formula & system & functional & ⟨N$_{bonds}$⟩ (molecule–surface) [per molecule] & mean d(O_mol–Al_surf) [Å] \\
\hline
clean NiAl(110) & ordered monolayer of the carboxylic acid C7HF5O2 (R-COOH → RCOO* + ½ H2, R = pentafluorophenyl), Γ = 4.33 molecules nm⁻², 2/cell & rev-vdW-DF2 & 2 & 1.90 \\